Calculated properties

Task: estimate the r2SCAN+rVV10//rev-vdW-DF2 result for the I-transfer step from adsorbed SiH₃I to the Cu(111) surface, SiH₃I* → SiH₃* + I* (remark: not checked against measurements).
Answer: ΔrE for separately adsorbed species -1.03 eV

Task: estimate the RPBE//rev-vdW-DF2 result for the reaction Ru(dmbd)(CO)2* → Ru(CO)2* + dmbd* on Ru(10-15) (dmbd: 2,3-dimethylbutadiene) (remark: this method puts whole depositions too far uphill; a bond is so stretched that an adsorbate may be little more than its pieces).
Answer: ΔrE for separately adsorbed species -0.51 eV